rMS-RPBEl gives CoNiW2Sb4 (space group P-3m1, trigonal) a D(E) averaged from about 0.2 eV below to about 0.2 eV above E_F of 0.451 states/eV per atom.
HISS gives V3C2N (space group Immm, orthorhombic) ((001) plane strained biaxially by +1.5%) a mean atomic volume of 9 Å3/atom.
HISS gives PbZn2CdSe2Te2 (space group Cm, monoclinic) a CBM effective mass of 0.46 m_0.
MACE-MPA-0 (machine-learned potential) predicts that Pd2Ga3 (space group P-3m1) has a C44 of 27.69 GPa, a polycrystalline Poisson's ratio ν (Hill average) of 0.354, a v_L (polycrystal) of 4.177 km s⁻¹, a shear sound speed (polycrystalline) of 1.984 km s⁻¹ and a Debye temperature (elastic) of 259.8 K.
DFT (r2SCAN) gives HfNb2Si6 (space group C222, orthorhombic) an EPC constant λ of 0.257 and an electronic mean free path ℓ at room temperature of 15.54 nm.
DFT-PBEsol gives Ba4PtP (space group P2/m, monoclinic) ((010) plane strained biaxially by -1%) a frequency of the lowest Γ-point optical mode (negative values denote imaginary frequencies) of 44.85 cm⁻¹.
DFT-PBEsol predicts that pyrite-type GeO2 has a computed minimum vertical band gap of 1.145 eV. When GeO2 (rutile, P42/mnm) is measured, the band gap is 4.68 eV.
r2SCAN+SOC predicts that W2AlGaS8 (space group Cm) has a mean atomic volume of 19 Å3/atom.